Simulation summary

When the 4-cation-layer rutile (P42/mnm) SnO2(110) slab in vacuum (2×1 supercell, 2 × (O adsorbed as peroxide) per 43 Å² cell on each surface) is calculated with r2SCAN+rVV10 (remark: not checked against measurements), the mean cation–anion bond length in cation layer 1 (numbered from the surface, average of the two faces) is 2.097 Å and the mean cation–anion bond length in cation layer 2 (numbered from the surface, average of the two faces) is 2.065 Å. We ran r2SCAN+rVV10 on a free-standing (100) film of 6 cation layers cut from non-polar orthorhombic (Pbcn) Hf0.5Zr0.5O2 (indexed on a 4.9 × 5.7 × 5.2 Å cell, Hf and Zr in alternate planes, with 1 × (O replaced by 2 F) on each face per 30 Å² cell) (remark: not checked against measurements) and found that its mean cation–anion bond length in cation layer 1 (numbered from the surface, average of the two faces) is 2.040 Å, its mean cation–anion bond length in cation layer 2 (numbered from the surface, average of the two faces) is 2.089 Å and its mean cation–anion bond length in cation layer 3 (numbered from the surface, average of the two faces) is 2.089 Å.